DFT results

Q: What does DFT (r2SCAN) give for intermetallic Sr8ZnSn2 [C2/m]?
A: The states at Fermi level with spin-orbit coupling is 0.37 per eV per atom.

Task: estimate the hybrid DFT (HSE06) result for SmTeI [Pmmn] (remark: 4f levels left out).
Answer: computed least direct gap 2.09 eV, computed band gap with spin-orbit coupling 1.78 eV and computed least direct gap with spin-orbit coupling 1.82 eV

Q: What does DFT (r2SCAN) give for intermetallic LaNiRh2 [R-3m]?
A: The volume is 17.1 Å³/atom.

Task: estimate the DFT (r2SCAN) result for the potassium actinium uranium oxide K3AcU2O9 [P-3m1].
Answer: mean Bader charge (K) 0.87 e, mean Bader charge (Ac) 2.30 e, mean Bader charge (U) 2.98 e and mean Bader charge (O) -1.21 e

Q: What does DFT (r2SCAN) give for the scandium indium antimonide Sc5In2Sb [I4/mcm]?
A: The quadrupole coupling size (Sb) is 16.6 MHz and the highest NQR line (Sb) is 4.97 MHz.

Task: estimate the DFT (r2SCAN) result for Pd6CuGa [P4/mmm] (remark: elastically unstable).
Answer: elastic constant (C11) 253 GPa, elastic constant (C12) 118 GPa, elastic constant (C13) 162 GPa, elastic constant (C33) 159 GPa, elastic constant (C44) 62.5 GPa and elastic constant (C66) -1.9 GPa

Task: estimate the DFT (r2SCAN) result for ZrFe4In [F-43m].
Answer: field gradient Vzz (Zr) 0.00 ×10²¹ V/m², field gradient Vzz (Fe) -7.99 ×10²¹ V/m², field gradient's asymmetry (Fe) 0.00 and field gradient Vzz (In) 0.00 ×10²¹ V/m²

Q: What does DFT (r2SCAN) give for the barium niobium oxide Ba4Nb3O12 [P6_3mc]?
A: The formation energy is -3.04 eV/atom.

Q: What does r²SCAN+rVV10 give for Mg3BiSb [P-1]?
A: The elastic constant (C11) is 74.3 GPa, the elastic constant (C12) is 17.0 GPa, the elastic constant (C13) is 24.9 GPa, the elastic constant (C22) is 60.9 GPa, the elastic constant (C23) is 17.1 GPa and the elastic constant (C33) is 64.9 GPa.

Task: estimate the r²SCAN+U+rVV10 result for CuMn2O6 [P-31m].
Answer: electrons per atom (filled shells, Cu 3d) 9.0, band centre from the Fermi level (filled shells, Cu 3d) -4.32 eV, electrons per atom (filled shells, Mn 3d) 4.8, band centre from the Fermi level (filled shells, Mn 3d) -3.92 eV, electrons per atom (filled shells, O 2p) 4.8 and band centre from the Fermi level (filled shells, O 2p) -2.89 eV

Q: What does DFT (r2SCAN) give for Ba4Cu3O6Se [Im-3m]?
A: The unscreened plasma energy of free electrons is 2.28 eV, the sunlight absorbed by an opaque piece is 79 %, the daylight through a 10 nm film is 84 % and the mean interband ε2 from 800 to 2500 nm is 4.6.

Q: What does DFT (r2SCAN) give for Ba2PtInO6 [Fm-3m]?
A: The computed band gap is 0.00 eV.

Task: estimate the r²SCAN+rVV10 result for Fr2PoSe2 [Cmc2_1].
Answer: electrons per atom (filled shells, Po 6p) 3.8, band centre from the valence band top (filled shells, Po 6p) -2.84 eV, electrons per atom (filled shells, Se 4p) 4.9 and band centre from the valence band top (filled shells, Se 4p) -2.01 eV

Task: estimate the DFT (r2SCAN) result for Y2MgHfN [P4/mmm].
Answer: reflectance (450 nm) 46 %, reflectance (550 nm) 45 %, reflectance (633 nm) 47 % and reflectance (650 nm) 48 %

Task: estimate the r²SCAN+U+rVV10 result for TlMnInCl4 [P21/m].
Answer: net magnetic moment 0.00 μB/atom

Task: estimate the DFT (r2SCAN) result for the tantalum vanadium iron carbide Ta6V3Fe3C2 [Imm2].
Answer: states at Fermi level with spin-orbit coupling 0.57 per eV per atom and cohesive energy with spin-orbit coupling 6.61 eV/atom

Task: estimate the DFT (r2SCAN) result for intermetallic ScCuAgZn [F-43m] (remark: metallic, and in good metals electrons carry most of the heat).
Answer: bulk over shear modulus 4.54, longitudinal sound speed 4.29 km/s, transverse sound speed 1.77 km/s, mean sound speed 2.00 km/s, Debye temperature 237 K and minimum lattice thermal conductivity 0.69 W/(m K)

Task: estimate the DFT (r2SCAN) result for NaRa2ReO6 [Fm-3m].
Answer: computed least direct gap with spin-orbit coupling 2.41 eV

Q: What does DFT (r2SCAN) give for Ca2MgAsP [Cmc2_1]?
A: The nearest neighbours (Mg–As) is 2.58 Å, the nearest neighbours (Mg–P) is 2.63 Å and the nearest neighbours (Ca–As) is 2.92 Å.

Q: What does r²SCAN+rVV10 give for the indium gallium neptunium bromide In2GaNpBr6 [R3]?
A: The nearest neighbours (Np–Br) is 2.88 Å, the nearest neighbours (Ga–Br) is 3.06 Å and the nearest neighbours (In–Br) is 3.22 Å.

Q: What does DFT (r2SCAN) give for intermetallic Ti3FePt12 [P4/mmm]?
A: The nearest neighbours (Ti–Pt) is 2.71 Å, the nearest neighbours (Pt–Pt) is 2.76 Å and the nearest neighbours (Fe–Pt) is 2.77 Å.

Task: estimate the r²SCAN+rVV10 result for AuInI4 [I-4].
Answer: formation energy -0.36 eV/atom

Task: estimate the r²SCAN+rVV10 result for the cesium silver yttrium bromide CsAg2YBr6 [R3].
Answer: mean electron effective mass 0.35 m_e

Task: estimate the DFT (r2SCAN) result for intermetallic Y3Ni4Sn4 [Immm].
Answer: absorption of a small sphere in water (400 to 700 nm) 21 μm²/μm³ and absorption of a small sphere in water (700 to 1350 nm) 8.0 μm²/μm³